Simulation summary

compound, space group, theory, largest normal-mode wavenumber at the simulation cell's Brillouin-zone center [1/cm]
hcp lanthanum, "P6_3/mmc, hexagonal", PET-OMat-S (machine-learned potential), 65.58